With rev-vdW-DF2, we obtain for Re2Se4Cl5 (No. 1) a ΔEf of -0.37 eV/atom. With PET-OMat-S (machine-learned potential), we obtain for SrGeS2 (No. 26) (remark: doubtful: it includes the strain energy of another functional's geometry) a ΔEf of -1.20 eV/atom. Calculations on HfSnO4 (Pmmm) with LDA (remark: doubtful: it includes the strain energy of another functional's geometry) yield a ΔEf of -2.94 eV/atom. With BLYP, we obtain for orthorhombic Ba2LaCu3O7 (remark: doubtful: it includes the strain energy of another functional's geometry) a ΔEf of -2.02 eV/atom. With r2SCAN, we obtain for the manganese sulfide MnS (No. 166) (remark: doubtful: it includes the strain energy of another functional's geometry) a ΔEf of -1.08 eV/atom. In the lab, MnS (amorphous) shows a formation enthalpy of -213.8 kJ/mol (298 K, pink precipitate). Calculations on WCrP2Cl2 (No. 187) with PBEsol (remark: doubtful: it includes the strain energy of another functional's geometry) yield a ΔEf of -0.04 eV/atom. Calculations on CrSbS3 (No. 156) with PBE (remark: doubtful: it includes the strain energy of another functional's geometry) yield a ΔEf of -0.31 eV/atom. With PBEsol, we obtain for the hafnium vanadium niobium oxide Hf2VNbO8 (No. 25) a ΔEf of -3.03 eV/atom. With LDA, we obtain for Y3ScGa2N6 (Pmmm) (remark: doubtful: it includes the strain energy of another functional's geometry) a ΔEf of -1.39 eV/atom. Calculations on the strontium calcium silicide Sr3CaSi8 (No. 155) with PBEsol yield a ΔEf of -0.45 eV/atom. Calculations on the scandium indium gallium oxide Sc2InGaO6 (No. 187) with MACE-MPA-0 (machine-learned potential) yield a ΔEf of -2.69 eV/atom. With rev-vdW-DF2, we obtain for SnGe3S2Se2 (No. 6) a ΔEf of -0.37 eV/atom.